Computed values

We ran HSE on CaGa2As2O7 (space group R32) and found that its calculated widest band gap in the vicinity of the Fermi level is 5.326 eV and its calculated gap between the highest occupied and lowest unoccupied levels is 5.326 eV.

We ran GGA-PBEsol on Ba2ZnSn (space group P2_1/m) (remark: without LO-TO splitting) and found that its highest-frequency Γ mode without LO–TO splitting is 132 cm^-1.

We ran WC on a neutral Ni vacancy (4-fold site) in Sr2PtNi3Sb4 (space group P-4m2) (30-atom cell, from the pure elements) (remark: doubtful: it includes the strain energy of another functional's geometry) and found that its energy of formation is -0.20 eV.

We ran HSE on a neutral selenium vacancy (site 3 of 7) in NbW3Se7Te (space group P3m1) (48-atom cell) and found that its near-Fermi-level density of states (DOS, window half-width ≈ 0.4 eV) is 0.247 states/eV per atom.

When Mg3Sc4Rh(110) surface (space group P4/mmm) (9.2 Å film) is calculated with HSE (remark: doubtful), the spin polarization near EF is 11.95 %.

When AgSbSe3(100) surface (space group C2/m) (6.8 Å film) is calculated with MS1 (remark: doubtful), the workfunction is 5.10 eV.

When K2NaFeO3 (space group Cmme) is calculated with rMS-RPBEl, the maximum local spin moment is 3.752 Bohr magnetons.

We ran MACE-MPA-0 (machine-learned potential) on neutral antisite bismuth on the calcium sublattice in CaLa2CBi (space group P4/mmm) (30-atom cell, from the pure elements) and found that its energy of formation is 0.40 eV.